DFT results

Crystal; Space group; Method; K0 [GPa]
CaLa5Y6; C2/m; DFT (r2SCAN); 30
strontium gold germanide SrAuGe3; I4mm; DFT (r2SCAN); 73
Sn4Sb3Se; Cmmm; r2SCAN+rVV10; 60
barium gallium silicide Ba4GaSi3; Pmm2; DFT (r2SCAN); 31
MnPd7As2; I4/mmm; DFT (r2SCAN); 155
Mn3O4F2; P2_1/c; r2SCAN+U; 152
Aurivillius-phase CaBi4Ti4O15; Cmc2_1; DFT (r2SCAN); 93
La-Pt-Ga compound LaPt6Ga4; P-6m2; DFT (r2SCAN); 175